DFT results

With r²SCAN+rVV10, we obtain for MoO2Cl2 adsorbed on a full inhibitor layer of aniline (bound by aniline → C6H6N* + ½ H2; 3.0 per nm²), less one molecule per cell, on bare Rh(111) (0.99 nm² cell) (remark: r2SCAN+rVV10's magnetism here may be an artefact) a d_min(O_molecule–Rh_surface) of 2.05 angstrom, a d_min(Mo_molecule–Rh_surface) of 2.55 angstrom, a precursor Mo height above the top non-hydrogen atom of the undisturbed layer of 0.1 angstrom and a net Bader charge on the adsorbed molecule of -0.83 e.